Simulation summary

With harmonic transition-state theory on rev-vdW-DF2, we obtain for the reaction O3* → O2* + O* on Rh(211) precovered with 1.7 (Cp) per nm² (1.78 nm² cell) (remark: this method missed its lab check on clean surfaces' barriers; it may split as it lands; the search may have missed a lower arrangement of the layer; no saddle was found on the path) a log10 of the backward rate constant in s⁻¹ (300 °C, per site at unit coverages) of -10.6.